First-principles data

DFT (PBEsol) predicts that Zn2SiO4-II (uniaxial [001] strain of -3%, laterally clamped) has an ε(0) of 10. Experiment gives unstrained Zn2SiO4 (willemite, R-3) a static permittivity of 6.6 (ceramic, at microwave frequency).